DFT results

Task: estimate the MACE-MPA-0 (machine-learned potential) result for Ti2La2O5Te [P4/mmm].
Answer: lowest optical phonon at the zone centre (negative if imaginary) -134.3 cm⁻¹

Q: What does GGA-PBE give for tetragonal lead titanate (remark: doubtful: it relaxed to a cell whose proportions differ from the given one's by over 8%)?
A: The lowest optical phonon at the zone centre (negative if imaginary) is 99.69 cm⁻¹.

Task: estimate the PET-OMAD-S (machine-learned potential) result for Ag3InSe2 [Pmmm].
Answer: lowest optical phonon at the zone centre (negative if imaginary) -70.49 cm⁻¹

Q: What does SevenNet-l3i5 (machine-learned potential) give for Na3Ta2NbO9 [P-3m1]?
A: The lowest optical phonon at the zone centre (negative if imaginary) is -107.5 cm⁻¹.

Q: What does SevenNet-l3i5 (machine-learned potential) give for La2AsO2 [I4/mmm]?
A: The lowest optical phonon at the zone centre (negative if imaginary) is 84.05 cm⁻¹.

Q: What does GFN1-xTB (tight binding) give for hexagonal boron nitride (uniaxial strain ∥ [11-20]: -2.4%, transverse dimensions constant)?
A: The lowest optical phonon at the zone centre (negative if imaginary) is 18.12 cm⁻¹.

Task: estimate the GGA-PBEsol result for CuAu-I ordered InGaAs2 [P-4m2] (-0.8% biaxial strain in the (001) plane).
Answer: lowest optical phonon at the zone centre (negative if imaginary) 57.24 cm⁻¹

Task: estimate the PET-OMat-S (machine-learned potential) result for PtK2C2 [P-3m1].
Answer: lowest optical phonon at the zone centre (negative if imaginary) 46.46 cm⁻¹